the aqueous cleavage of the Ti-N bond of Ti(OH)3-NHTi(OH)3 (a cluster model of the oxidised surface of a nitride of Ti) by acetic acid (3 additional explicit waters, etchant concentration 1 mol/L, via initial coordination of the entering group to the metal) was studied in ωB97M-V/C-PCM//B3LYP-D4 (remark: this method missed its lab check; the change with temperature is unreliable; the metal has fewer neighbors than in many solids, so may react far more easily than its film; the metal may hold too few waters; ωB97M-V's barriers on metals are below measured ones; forms with a further bridge, which can be much lower, were left out), where its log10 of the Eyring rate per bond in s⁻¹ (80 °C, 1 mol/L of etchant) equals 8.6.
the ZnF(a) → Zn(a) + F(a) dissociation step on the Pt(111) facet was studied in RPBE//rev-vdW-DF2, where its activation barrier from the adsorbed reactant equals 1.47 eV.